Simulation summary

| formula | system | theory | remark | result |
|---|---|---|---|---|
| amorphous indium gallium oxide with an atomic In:Ga ratio of 1:1 | O atom (bonded to 2 In and 2 Ga; 3.90 Å from the defect) at an O vacancy holding two H (charge +2; as one H on metal and a hydroxyl; the missing O was bonded to 2 In and 1 Ga; nearest metals Ga at 1.8 Å, In at 2.3 Å, In at 2.9 Å, In at 3.7 Å and Ga at 3.7 Å) | DFT-r2SCAN | such values missed their lab check; a learned potential made the glass | ¹⁷O quadrupolar coupling constant C_Q -2.71 MHz; asymmetry parameter of the nuclear quadrupole interaction 0.64 |
| amorphous In-Ga-Zn oxide (In:Ga:Zn = 2:3:1) | O atom (of a hydroxyl; neighbours Ga at 2.00 Å (which has 5 O), In at 2.14 Å (6 O); H at 1.022 Å; 1.02 Å from the defect) at interstitial H (charge -1; as a hydroxyl; nearest metals In at 2.3 Å, Ga at 2.5 Å, Ga at 2.6 Å, Ga at 2.7 Å and Zn at 3.0 Å) | LAK on r2SCAN geometries | such values missed their lab check; a learned potential made the glass; metals trap two of the electrons, and in HSE06 such forms are almost never as stable as charge +1; includes a lasting rearrangement of the glass | ¹⁷O quadrupolar coupling constant C_Q 5.17 MHz; asymmetry parameter of the nuclear quadrupole interaction 0.32 |
| amorphous indium zinc oxide with an atomic In:Zn ratio of 1:1 | O atom (bonded to 2 In and 2 Zn; 3.97 Å from the defect) at interstitial H (charge -1; as a hydroxyl; nearest metals In at 2.6 Å, Zn at 2.6 Å, In at 2.6 Å, In at 2.9 Å and Zn at 2.9 Å) | LAK on r2SCAN geometries | such values missed their lab check; a learned potential made the glass; metals trap two of the electrons, and in HSE06 such forms are almost never as stable as charge +1; includes a lasting rearrangement of the glass | ¹⁷O quadrupolar coupling constant C_Q 2.13 MHz |
| a-In–Ga–Zn–O with cation ratio In:Ga:Zn = 1:3:2 | O atom (bonded to 1 In and 2 Zn; 3.06 Å from the defect) at an O vacancy holding one H (charge +1; as H on metal; the missing O was bonded to 2 In, 1 Ga and 1 Zn; nearest metals In at 2.0 Å, Zn at 2.1 Å, In at 2.4 Å, Ga at 3.0 Å and Ga at 3.3 Å) | DFT-r2SCAN | such values missed their lab check; a learned potential made the glass | ¹⁷O quadrupolar coupling constant C_Q 5.93 MHz; asymmetry parameter of the nuclear quadrupole interaction 0.53 |
| amorphous In-Ga-Zn oxide (In:Ga:Zn = 3:1:1) | O atom (bonded to 4 In; 2.96 Å from the defect) at interstitial H (charge +1; as a hydroxyl; nearest metals In at 2.5 Å, Ga at 2.6 Å, Zn at 2.6 Å, In at 2.6 Å and In at 2.7 Å) | HSE06 on r2SCAN geometries | such values missed their lab check; a learned potential made the glass | ¹⁷O quadrupolar coupling constant C_Q 2.78 MHz |
| amorphous In-Zn oxide (In:Zn = 1:2) | O atom (bonded to 1 In and 3 Zn; 3.42 Å from the defect) at an O vacancy with two H 4.1 and 4.2 Å away (charge 0; as two H on metals; the missing O was bonded to 4 In; the metals nearest to the vacant site are In at 2.3 Å, In at 2.6 Å, In at 2.6 Å, In at 2.8 Å and Zn at 3.0 Å) | HSE06 on r2SCAN geometries | such values missed their lab check; a learned potential made the glass | ¹⁷O quadrupolar coupling constant C_Q 1.77 MHz |
| a-InGaZnO$_4$ at a low density of 5.53 g/cm³ | O atom (neighbours Ga at 1.80 Å (which has 4 O), In at 2.13 Å (5 O), In at 2.20 Å (5 O); 2.74 Å from the defect) at an O vacancy (charge 0; the missing O was bonded to 2 In and 2 Ga; nearest metals Ga at 1.8 Å, In at 1.9 Å, Ga at 2.4 Å, In at 2.6 Å and Ga at 3.4 Å) | DFT-r2SCAN | such values missed their lab check; a learned potential made the glass; the sign means little, as η is near 1 | ¹⁷O quadrupolar coupling constant C_Q 5.46 MHz; asymmetry parameter of the nuclear quadrupole interaction 0.87 |
| amorphous Ga-Zn oxide (Ga:Zn = 1:1) | O atom (bonded to 1 Ga and 3 Zn; 3.99 Å from the defect) at an O vacancy holding one H (charge -1; as H on metal; the missing O was bonded to 1 Ga and 2 Zn; nearest metals Zn at 1.5 Å, Zn at 2.1 Å, Ga at 2.7 Å, Ga at 2.9 Å and Ga at 3.4 Å) | HSE06 on r2SCAN geometries | such values missed their lab check; a learned potential made the glass; metals trap two of the electrons | ¹⁷O quadrupolar coupling constant C_Q 4.24 MHz |